Simulation summary

Formula & Case & Method & Remark & Quadrupole coupling eQVzz/h of ⁹¹Zr [MHz] \\
\hline
monoclinic zirconium oxide & Cu substitutional on Zr (Cu$_{Zr}$), charge -2, spin 1/2, about C1 symmetry, nucleus: Zr with 7 O at 1.99 to 2.29 Å, 3.75 Å from the atom with the most spin & DD-PBE0 on HSE06 geometries & not checked against measurements & -31.4 \\